* amorphous phase of InGaZnO4 (3 K/ps quench), O atom (bonded to 1 In, 1 Ga and 2 Zn; 2.96 Å from the defect) at an O vacancy holding one H (charge -1; as H on metal; the missing O was bonded to 2 Ga and 2 Zn; nearest metals Ga at 1.6 Å, Zn at 1.7 Å, Zn at 2.0 Å, Ga at 2.5 Å and Zn at 3.4 Å): DFT (r2SCAN) (remark: not checked against measurements; a learned potential made the glass; it may ionize in a larger cell; metals trap two of the electrons, and in HSE06 such forms are almost never as stable as charge +1; without the cell's charged background, about 0.2 eV higher per unit of positive charge; with the core hole its sign may differ) O 1s binding energy shift without final-state effects, relative to the O average in the defect-free film 0.09 eV, initial-state oxygen 1s core-electron binding energy minus that of the same atom without the defect -0.01 eV
* gaseous MeC≡CMe, name: 2-butyne: G0W0@ωB97X-D3(BJ)//ωB97X-D3(BJ) EB of occupied level 1 (numbered from the HOMO, degenerate levels grouped) 9.8 eV, EB of occupied level 2 (numbered from the HOMO, degenerate levels grouped) 14.8 eV, EB of occupied level 3 (numbered from the HOMO, degenerate levels grouped) 14.9 eV, EB of occupied level 4 (numbered from the HOMO, degenerate levels grouped) 15.2 eV, EB of occupied level 5 (numbered from the HOMO, degenerate levels grouped) 16.3 eV
* 4H-SiC, pair made of silicon-site scandium and silicon-site scandium, on two quasi-cubic Si lattice sites, total spin moment 1 μB in the -1 charge state and 0 μB in the -2 charge state: DFT (r2SCAN) (remark: the pair isn't bound at some charges) configuration-coordinate difference ΔQ between the q = -1 and q = -2 equilibrium geometries 0.75 amu^½ Å, maximum ionic displacement between the -1 and -2 charge states 0.07 angstrom
* an extra Bi atom in porous organosilicate glass (SiCOH) with two methyl groups to three Si, charge -1, Fermi level at mid-gap, mean over cells' lowest sites: DD-PBE0 on r²SCAN geometries (remark: not checked against measurements; the glass is a bond-switching model) E_sol (ref. free Bi atom) 3.07 eV
* the reaction Ru(acac)2(CO)2* → Ru(acac)2(CO)* + CO* on Ru(0001) precovered with 5.7 CO per nm², 1.59 nm² cell, acac: acetylacetonate: harmonic transition-state theory on RPBE//rev-vdW-DF2 (remark: may be too fast, as any rise to the separated fragments isn't counted; the reactant is unbound in this method, so this means little) log10 k_fwd (s⁻¹) at 200 °C 9.6, log10 k_fwd (s⁻¹) at 300 °C 10.3, log10 k_fwd (s⁻¹) at 400 °C 10.7
* aqueous cleavage of the Si-O bond of Si(OSiH3)2(O⁻)-OSiH3 (a cluster model of SiO2 in an alkali) by water, associative route in pure H₂O, 3 explicit waters in addition to the reactants: PBE0-D3(BJ)/SMD//B3LYP-D4 (remark: this method missed its lab check; the change with temperature is unreliable) log10 of the pseudo-first-order Eyring rate constant per bond in s⁻¹ at 80 °C in pure water 1.0, log10 of the pseudo-first-order Eyring rate constant per bond in s⁻¹ at 160 °C in pure water 2.9
* bare Ge(100) p(2×2) surface with tilted dimers, Mo atom (in MoO2; bonded to 2 O, and to 2 Ge of the surface) of the adsorbed product of the step MoO2Cl* → MoO2* + Cl* (earlier: MoO2Cl2 dissociates at its bond to Cl), θ = 0.78 nm⁻²: r²SCAN ΔSCF on r²SCAN+rVV10 geometries (remark: not checked against measurements; the product may have lower forms; less sure, as electrons probably drifted into a level that the hole pulls down; less sure for a transition metal in a compound) Mo 3d5/2 XPS chemical shift vs. Mo bonded to 2 O and 2 Cl in MoO2Cl2 vapor -5.94 eV, Mo 3d5/2 final-state shift with respect to Mo bonded to 2 O and 2 Cl in the free MoO2Cl2 molecule -3.26 eV
* aqueous species Ru(C5H7O2)2(H2O)2⁺, octahedral, doublet, ligand bound by 4 carbonyl O; ligand, in any protonation state: acetylacetonate: B3LYP-D4/C-PCM with no outer waters shortest bond length from Ru to the ligand's carbonyl O 1.976 Å, longest bond length from Ru to the ligand's carbonyl O 2.006 Å, Ru–OH2 bond length 2.118 angstrom
* perovskite-phase SrZrO3 with 1 aluminum and 1 niobium co-substituted for zirconium in every 8 formula units, most stable configuration found, fully relaxed, P-1 symmetry, pseudocubic a ≤ b ≤ c: DFT (LDA) (remark: the same calculation in PBEsol on the r2SCAN+rVV10 structure missed its lab check) optical dielectric constant ε_opt (E ∥ a) 4.70, bb component of the electronic dielectric tensor 4.71, ε∞ (E ∥ c) 4.70
* reaction Cu(P(CH3)3)(Cp)* → Cu(P(CH3)3)* + (Cp)* on Al-terminated θ-CuAl2(001) precovered with 21.9 Cu per nm², supercell area of 1.83 nm²: r²SCAN+rVV10//rev-vdW-DF2 (remark: the same calculation in rev-vdW-DF2 missed its lab check on clean surfaces' barriers; the layer has a lower arrangement that the search missed; the saddle has no imaginary mode on a rigid slab; the layer is metastable) transition-state level on the energy profile, with the gas-phase reactant as zero -3.10 eV, transition-state energy relative to that on the clean surface, both referenced to the gas phase -1.38 eV
* α-cristobalite SiO2(101) slab with 4.9 single Si–OH groups per square nanometer of surface, reaction O-Si(SiCl3)Cl2* + OH → O-Si(SiCl3)Cl(OH)* + Cl (ligand's substitution by a radical; following O-H* + Si2Cl6 → O-Si(SiCl3)Cl2* + HCl; the grafted Si is bonded to one O of the surface; SiCl3 = trichlorosilyl), cell area 1.63 nm²: HSE06-D3(BJ)//r²SCAN+rVV10 with a CCSD(T) cluster correction (remark: not checked against measurements; a barrierless path may exist) activation energy from the adsorbed state 0.11 eV, ΔE‡ relative to separated reactants 0.09 eV, activation barrier for the reverse reaction, starting from the adsorbed products 1.03 eV, overall barrier for reaction and desorption, taken as the largest uphill energy difference from any earlier to any later state 0.11 eV
* perovskite BaTiO3 with 1 Bi for Ba and 1 Li for Ba in 8 formula units, lowest arrangement found, stress-free, space group P4mm, pseudocubic axes a ≤ b ≤ c: DFT (LDA) (remark: the same calculation in r2SCAN+rVV10 missed its lab check; the cell is polar, so this may be a frozen ferroelectric's response) polar soft-mode frequency ωSM along a 70 cm⁻¹, ω_soft (E ∥ b) 70 cm⁻¹, ω_soft (E ∥ c) 177 cm⁻¹, fractional soft-mode contribution to ε_ion along a 0.12, Δε_soft/ε_ion along b 0.12, soft-mode fraction of the ionic dielectric tensor component ε_ion,cc 0.26